{"formula": "CaYPdAg", "sg": "#216", "xc": "GGA-PBEsol", "C44 [GPa]": 30.35, "ħω_p (directional average) [eV]": 5.750, "directionally averaged resistivity–mean free path product [10⁻¹⁶ Ω m²]": 10.09, "Poisson's ratio (Voigt–Reuss–Hill average)": 0.326, "v_L (polycrystal) [km/s]": 4.059, "shear sound speed (polycrystalline) [km/s]": 2.063}